DFT results

Formula	Case	Method	r(O-H) at the TS, bond formed [Å]	r(O-H) at the TS, bond broken [Å]	r(O-W) at the TS, bond broken [Å]	Minimum possible magnitude of the TS imaginary frequency [cm^-1]
pristine monoclinic WO₃(001)	etch step *OH + *OH → *O + H2O(g) (H2O forming from OH and a neighbouring OH; once the site has reacted with 2 HF), 1.08 nm² slab cell	r2SCAN+rVV10	1.27	1.18	1.99	1160